Calculated properties

amorphous SiO2 with 4.1 F per nm², etch step (*O)SiF3 + ClF3(g) → *OClF2 + SiF4(g) (ClF3 breaking the last Si-O back bond; once the site has reacted with 1 HF), at the Si that starts bonded to F at 1.56, F at 1.57, F at 1.57 and O at 1.61 Å, whose 1.61 Å bond breaks, 1.45 nm² cell by rev-vdW-DF2//r2SCAN+rVV10 (remark: not checked against measurements; one patch of a glass that a learned potential made; one site of one small amorphous model; the surface is metastable, as it has a lower form) => adsorption energy before reaction (negative if bound) -0.18 eV, reaction energy (from the separated reactants to the separated products, at the best site found) -0.65 eV
Si(111), with one F on each top Si atom, etch step (*Si)3Si• + BCl3(g) → (*Si)3SiCl + BCl2(g) (the dangling bond taking Cl from BCl3), 1.15 nm² cell by RPBE//r2SCAN+rVV10 (remark: not checked against measurements) => adsorption energy before reaction (negative if bound) 0.14 eV, reaction energy (from the separated reactants to the separated products) 1.05 eV, reaction energy (from the separated reactants to the adsorbed products, before desorption) 1.13 eV, desorption energy of the gaseous product -0.09 eV